{"compound": "monoclinic ZrO2", "space_group": "P21/c", "system": "Cr migration by the interstitial mechanism, path: the lowest for long-range travel along one line, charge +3", "method": "HSE06", "remark": "a rival form or path lies close; not checked against measurements", "migration volume (positive if pressure raises the barrier) [Å^3]": 4.4}
{"compound": "β-Ga2O3", "system": "v_O-mediated F_O diffusion, path: the lowest for long-range travel along one line, charge +3", "method": "PBEsol", "remark": "the pair may not be bound; a rival form or path lies close; not checked against measurements", "migration volume (positive if pressure raises the barrier) [Å^3]": -3.4, "rate of change of the diffusion barrier with equibiaxial tensile strain in the (001) plane [meV/%]": 77, "dE_m/dε (uniaxial stress ∥ [100], tensile ε > 0) [meV/%]": 108}
{"compound": "hcp Ru", "system": "v_Ru-mediated Co_Ru diffusion, path: the lowest for long-range travel", "method": "RPBE", "remark": "a rival form or path lies close; the same calculation in PBEsol missed its lab check", "migration volume (positive if pressure raises the barrier) [Å^3]": 2.0, "rate of change of the diffusion barrier with equibiaxial tensile strain in the (001) plane [meV/%]": -68, "minimum strain derivative of the migration barrier over orientations, uniaxial stress along [100] (tensile strain positive) [meV/%]": -47, "highest change in migration barrier per unit tensile strain over all orientations, uniaxial stress along [100] [meV/%]": 14}
{"compound": "face-centered cubic Au", "system": "migration of the O interstitial, path: the lowest for long-range travel", "method": "RPBE", "remark": "the same calculation in PBEsol missed its lab check", "migration volume (positive if pressure raises the barrier) [Å^3]": -0.7, "lowest slope of migration energy vs. tensile biaxial strain in the (111) plane among hop orientations [meV/%]": -9, "strain derivative of the migration barrier for biaxial strain in the (111) plane (tensile positive), maximum over orientations [meV/%]": 7, "dE_m/dε (uniaxial stress ∥ [100], tensile ε > 0) [meV/%]": 0}